DFT results

Formula & Symmetry & System & Theory & Atomic volume [Å³/atom] \\
\hline
Pt2 S3 Se3 Zr1 & P3m1, #156 & at 2 GPa & r2SCAN+D3(BJ) & 20.1 \\